Compound & Symmetry & System & Functional & Remark & Result \\
\hline
BaAgSn3 & I4mm, No. 107 & lattice fixed to that of BaCuSn3 & DFT (PBEsol) & without LO-TO splitting & maximum zone-center phonon frequency (no LO-TO splitting) 195 1/cm \\
Ti2PdNiZn2In2 & P-4m2, No. 115 & - & HISS & - & lowest ω_opt(Γ) (< 0 if imaginary) 27.05 1/cm \\
Ta3Mn3Ir3Al2Tl & Imm2, No. 44 & - & hybrid DFT (HSE06) & - & calculated band gap 1.02 eV \\
ZrTiAs2 & P-6m2, No. 187 & - & DFT-LDA & - & density of states N(E) averaged over approximately E_F ± 0.2 eV 0.407 states/eV per atom \\
TiTe3 & P21/m & - & rVV10 & - & density of states N(E) averaged over approximately E_F ± 0.4 eV 0.417 states/eV per atom; arithmetic mean of the Voigt and Reuss shear moduli 13.89 GPa; E_Hill 36.85 GPa; max. Γ phonon freq. (computed cell) 237.3 1/cm; Poisson's ratio (Voigt–Reuss–Hill average) 0.326 \\
eta-AuSn4 & Ccce, No. 68 & (010) biaxial strain, ε = +0.8% & hybrid DFT (HSE06) & - & calculated band gap 0.00 eV \\
BaMgIn3 & I-4m2, No. 119 & (001) biaxial strain, ε = +0.5% & hybrid DFT (HSE06) & - & lowest ω_opt(Γ) (< 0 if imaginary) 47.01 1/cm \\
Au2CdHfSe2Te2 & Fmm2 & on the lattice of Ag2CdHfSe2Te2 & MACE-MPA-0 (machine-learned potential) & without LO-TO splitting & maximum zone-center phonon frequency (no LO-TO splitting) 192 1/cm \\
InGaAlBAs4 & I-4, No. 82 & - & DFT (r2SCAN) & doubtful & m_e* 0.23 m₀ \\
Ta2Zr5 & I4/mmm, No. 139 & - & hybrid DFT (HSE06) & without LO-TO splitting & maximum zone-center phonon frequency (no LO-TO splitting) 172 1/cm \\
Ba3HfZr2O9 & P-3m1, No. 164 & +1.12% shear, axes [0001] and [11-20] & GW (G0W0@r2SCAN) & - & calculated lowest direct bandgap 5.117 eV \\
Zr4PdHg & P4/mmm, No. 123 & - & PET-OMat-S (machine-learned potential) & - & C44 59.09 GPa; Poisson's ratio (Voigt–Reuss–Hill average) 0.336; longitudinal sound velocity v_l (polycrystalline) 4.192 km s⁻¹; polycrystalline shear wave velocity 2.082 km s⁻¹; elastic Debye temperature θ_D 250.3 K \\
Zr2InAl & P4/mmm & +1% biaxial strain in the (100) plane, other dimensions held & TASK & - & calculated band gap 0.00 eV \\
WMoTiC3 & P-6, No. 174 & - & DFT (r2SCAN) & - & density of states N(E) averaged over approximately E_F ± 0.2 eV 0.689 states/eV per atom \\
Sn3SSe3Te2 & P3m1, No. 156 & - & r2SCAN+D3(BJ) & without LO-TO splitting & maximum zone-center phonon frequency (no LO-TO splitting) 296 1/cm \\
Cs2TaOCl5 & I4mm, No. 107 & - & DFT (r2SCAN) & - & V/N 30.4 Å³ per atom \\
LaAuZn2 & R3m, No. 160 & - & DFT (r2SCAN) & - & ρλ perpendicular to the c-axis 10.10 10⁻¹⁶ Ω m²; ρ × λ parallel to the c axis 23.52 10⁻¹⁶ Ω m² \\
Ta3MoSi2C2 & P3m1, No. 156 & - & DFT (r2SCAN) & - & mass density 11.07 g/cm3; mean distance to the closest neighbouring atom 2.293 Å; cell parameter a 3.210 Å; unit-cell edge length c 12.09 Å; average of the 12 shortest interatomic distances from the Si site 2.914 Å \\
CaPdAuGa & R3m & - & r2SCAN+SOC & - & V/N 20.8 Å³ per atom \\
HfZn3Ga3 & R-3m & - & hybrid DFT (HSE06) & doubtful: it includes the strain energy of another functional's geometry & E_form -0.21 eV atom⁻¹ \\
Ge5Si3 & R3m & - & DFT (r2SCAN) & - & cell parameter a 3.944 Å; unit-cell edge length c 38.61 Å; mass density 4.285 g/cm3; mean distance to the closest neighbouring atom 2.401 Å \\
Pt8NiPd & P4/m & +1.6% biaxial strain in the (001) plane, other dimensions held & DFT (r2SCAN) & doubtful: the run may have ended in a false, metastable or unconverged electronic or spin state & lowest ω_opt(Γ) (< 0 if imaginary) -213.9 1/cm \\
Mg2Ni4AsP3 & Amm2, No. 38 & - & v2-sregTM & - & density of states N(E) averaged over approximately E_F ± 0.2 eV 0.436 states/eV per atom \\
PbGeO4 & P21/c, No. 14 & - & DFT (PBEsol) & - & V/N 10.7 Å³ per atom \\
TiCoPtGa & I-4m2, No. 119 & pressurized to 2 GPa & DFT (r2SCAN) & - & volumetric strain -0.936 % \\
CaPbF6 & R-3, No. 148 & - & DFT (PBEsol) & doubtful: two programs disagree under PBEsol & lowest ω_opt(Γ) (< 0 if imaginary) -74.84 1/cm \\
TiZr2MoN4 & P3m1 & - & DFT (PBEsol) & - & density of states N(E) averaged over approximately E_F ± 0.2 eV 0.659 states/eV per atom; DOS spin polarization near E_F 1.64 %; arithmetic mean of the Voigt and Reuss shear moduli 141.7 GPa; E_Hill 361.9 GPa; C11 430.0 GPa; C12 158.3 GPa \\
ScAlPAs & P3m1, No. 156 & - & DFT (r2SCAN) & - & hole eff. mass (directional harmonic avg.) 0.425 m₀ \\
YCuTe2 & P2/m, No. 10 & - & PET-OMat-S (machine-learned potential) & - & mean κ_lat (T = 300 K) 1.534 W m⁻¹ K⁻¹; κ_l,avg (300 K, no isotope scattering) 1.538 W m⁻¹ K⁻¹ \\
Sr2Ru4Ge2AsP & Amm2, No. 38 & +2% biaxial strain in (100), no Poisson relaxation & DFT (r2SCAN) & - & lowest ω_opt(Γ) (< 0 if imaginary) 99.15 1/cm \\
Ta4VCN4 & P3m1 & - & rSCAN & - & density of states N(E) averaged over approximately E_F ± 0.2 eV 0.321 states/eV per atom \\
CdHgSTe & R3m, No. 160 & (10-10) biaxial strain, ε = -2.4% & HISS & - & V/N 29.0 Å³ per atom \\